Calculated properties

Formula & Symmetry & Theory & Elastic constant C11 [GPa] & Elastic constant C12 [GPa] & Elastic constant C13 [GPa] & Elastic constant C33 [GPa] & Elastic constant C44 [GPa] \\
\hline
InSiTi$_6$ & P$\bar{6}$m2 & MACE-MPA-0 (machine-learned potential) & 144.5 & 154.1 & 89.01 & 230.2 & 51.00 \\